First-principles data

With LDA, we obtain for a two-dimensional crystal of Hg1 Pb1 Se2 (under an in-plane biaxial strain of -1.5%) a computed band gap of 0.44 eV.

With PBE+rVV10L, we obtain for a two-dimensional crystal of Mo1 S2 Se2 W1 (under an in-plane biaxial strain of +0.8%) (remark: doubtful) an IP of 5.39 eV.

With SevenNet-0 (machine-learned potential), we obtain for Ba1 Fe2 O6 Zr1 (R3) (remark: without LO-TO splitting) a maximum zone-center phonon frequency (no LO-TO splitting) of 649 1/cm.

Calculations on CdSnSSe (P4/mmm) (at 4 GPa) with GGA-PBE yield an average volume per atom of 22.7 Å³/atom.

With GGA-PBE, we obtain for Ca3Mn2O7 (Cmcm) (remark: doubtful) an electron band mass of 1.05 m_e.

With GGA-PBEsol, we obtain for Mg2 S1 Se1 (R3m) an average volume per atom of 24.3 Å³/atom.

With PET-OMAD-S (machine-learned potential), we obtain for Al2 Nb1 Ru4 Ti1 (P4/mmm) (remark: without LO-TO splitting) a maximum zone-center phonon frequency (no LO-TO splitting) of 367 1/cm.

Calculations on Li1 Na1 Se6 Ta2 (R3) with GGA-PBE (remark: without LO-TO splitting) yield a maximum zone-center phonon frequency (no LO-TO splitting) of 265 1/cm.